Computed values

SrSnTe2 (Fd-3m, No. 227) by HSEsol => net moment 0.00 μB/atom
Y2Si3O9 (P6_3/mcm, No. 193) by r²SCAN => net moment 0.00 μB/atom
MnAl7F24 (P-1, No. 2) by r²SCAN0 (remark: the magnetic order is undecided) => net moment 0.12 μB/atom
Nd2O3 (R-3) by r²SCAN (remark: 4f moments left out) => net moment 0.00 μB/atom
In2BP3O12 (P63/m) by r²SCAN => net moment 0.00 μB/atom
TaNClF (C2/m, No. 12) by r²SCAN+rVV10 => net moment 0.00 μB/atom
CuSi2O5 (C2/m) by r²SCAN+U+rVV10 (remark: the magnetic order is undecided) => net moment 0.12 μB/atom
Ni2Rh2As5 (P-6m2) by r²SCAN => net moment 0.00 μB/atom